Q: What does HSE06+BSE give for tetrachlorosilane in I-43m (under an applied pressure of 0.5 GPa)?
A: The binding energy of the lowest direct exciton is 2.770 eV, the energy of the lowest bright exciton is 5.699 eV, the onset of strong absorption (10 per μm) is 5.549 eV, the reflectance at 589 nm is 6.432 % and the refractive index at 589 nm is 1.680.

Task: estimate the DFT (r2SCAN) result for PtNi7 in P-6m2 (-1.2% equibiaxial strain in (0001)).
Answer: volume 11.1 Å³/atom

Q: What does PET-MAD-S 1.6 (machine-learned potential) give for lithium aluminum diselenide in Aem2?
A: The transverse speed of sound in a polycrystal is 2.376 km/s and the elastic Debye temperature is 275.7 K.

Task: estimate the AM05+U result for RbFeO6I in P312.
Answer: magnetic moment 0.44 μB/atom

Q: What does SevenNet-l3i5 (machine-learned potential) give for Hf4Ga2GeC in P-3m1?
A: The formation energy is -0.59 eV/atom.

Task: estimate the DFT (PBEsol) result for TaCo5Zn4 in P4/mmm (remark: doubtful: the cell is unstable against strain in DFT).
Answer: bulk modulus 188 GPa

Task: estimate the DFT (PBEsol) result for AgNi2IO6 in R3 (remark: not the ground state).
Answer: magnetic moment 0.40 μB/atom

Q: What does PET-OMAD-S (machine-learned potential) give for HgPbZnCdS4 in Cm?
A: The formation energy is -0.45 eV/atom.

Q: What does rVV10 give for C14H8AuSb6O2 in P-1 (at 3 GPa)?
A: The density of states within about 0.4 eV of the Fermi level is 0.099 states/eV per atom.

Q: What does DFT (PBEsol) give for Sc3FeGa3Ge2 in P-62m?
A: The formation energy is -0.69 eV/atom.

Q: What does HSE12s give for MoW3Te8 in Cc?
A: The calculated band gap is 0.00 eV.

Task: estimate the DFT (PBEsol) result for Cu2SnTe3 in Imm2 (+1% biaxial strain in the (010) plane).
Answer: density of states within about 0.2 eV of the Fermi level 0.156 states/eV per atom, energy relative to the unstrained cell 1.666 meV/atom and mean in-plane stress, positive in tension 0.939 GPa

Task: estimate the vdW-DF3-opt1 result for AuCu2Li in I-4m2 (+0.8% equibiaxial strain in (110)).
Answer: volume 13.1 Å³/atom

Task: estimate the GLLB-SC result for AlGaS2Se in Cmc21 (+1.6% equibiaxial strain in (010)).
Answer: electron effective mass 0.45 m_e

Task: estimate the DFT (r2SCAN) result for TiVGe4 in F222 (+2.4% equibiaxial strain in (001)).
Answer: longest distance from Ti to its first shell of neighbours 2.912 Å and strain normal to the (001) plane -1.077 %

Q: What does DFT (PBEsol) give for CsSnI2Br in Pmmm (starting symmetry: Pmmm)?
A: The volume is 42.1 Å³/atom.